With r²SCAN+U, we obtain for CrSn2F11 (space group Iba2) a hole effective mass along b of 21 m₀, a c-axis hole mass mh,c of 30 m₀ and a hole effective mass along the a axis of 33 m₀. Calculations on triclinic AsS2 (space group #2) with r²SCAN+rVV10 yield an effective hole mass along a direction tilted 19° from the normal to the b–c plane of 0.34 m₀, a hole effective mass mh* at 19° from [001] of 0.96 m₀ and an effective mass of holes at 3° to the ac-plane normal of 10 m₀. With r²SCAN+U, we obtain for monoclinic NiP4O12 (space group #15) a hole effective mass perpendicular to the ab plane of 2.4 m₀, a hole effective mass along the a axis of 7.0 m₀ and a hole effective mass along b of 8.9 m₀. Calculations on Li3GaP2 (space group Ibam) with DFT (r2SCAN) yield a c-axis hole mass mh,c of 0.38 m₀, a hole effective mass along the a axis of 0.57 m₀ and a hole effective mass along b of 1.1 m₀.